Crystal; Case; Functional; Integrated spin magnetization in the atom's Voronoi volume [electrons]; s-projected spin magnetization within the atom's PAW sphere [electrons]; p contribution to the site's PAW-sphere spin magnetisation [electrons]; d-projected spin magnetization within the atom's PAW sphere [electrons]
diamond cubic Si; vacancy-F pair (V_Si–F_i), charge -1, spin 1, about C3v symmetry, nucleus: Si with 4 Si at 2.36 to 2.37 Å, 2.36 Å from the atom with the most spin, mean of 6 alike; HSE06; 0.038; 0.001; 0.007; 0.003